Calculated properties

* C_O in the TiN(001)/m-HfO2(010)/TiN(001) stack, 2.2 Å from the electrode's outer plane at interface 1, at a site bonded to 3 Hf + 1 Ti, 9.4×10¹³ per cm²: LAK (remark: one site in one model; includes another atom's leaving its site; includes a wider rearrangement of the stack; only its sign was checked against measurements) shift of the metal/oxide barrier for electrons (positive toward higher effective work function) 0.14 eV